According to PBEsol, ordered PbSe$_{0.5}$Te$_{0.5}$ in Imma has a crystallographic density D$_{x}$ of 8.396 g/cm^3, a ⟨d$_{NN}$⟩ of 3.096 Å, a cell parameter a of 8.862 Å, a lattice constant b of 12.52 Å and a length of lattice vector c of 8.853 Å.